Calculated properties

At the LDA level, SbBN2 in P21/m (remark: doubtful) shows an average DOS within approximately ±0.2 eV of the Fermi level of 0.103 states/eV per atom.
According to vdW-DF-C09, orthorhombic Pd1 Sn4 in No. 68 (remark: doubtful) has an average DOS within approximately ±0.2 eV of the Fermi level of 0.423 states/eV per atom.